Calculated properties

a-InGaZnO$_{4}$, O atom (of a hydroxyl; neighbours Ga at 1.91 Å (which has 5 O), In at 2.27 Å (6 O), In at 2.57 Å (6 O); H at 0.982 Å; 0.98 Å from the defect) at interstitial H (charge +1; as a hydroxyl; nearest metals Ga at 2.4 Å, In at 2.5 Å, In at 2.7 Å, In at 2.9 Å and In at 3.0 Å); r²SCAN with half a core hole (remark: such values missed their lab check; a learned potential made the glass); O K-edge absorption onset shift relative to the same atom without the defect 2.01 eV; O K-edge absorption centroid shift relative to the same atom without the defect 1.54 eV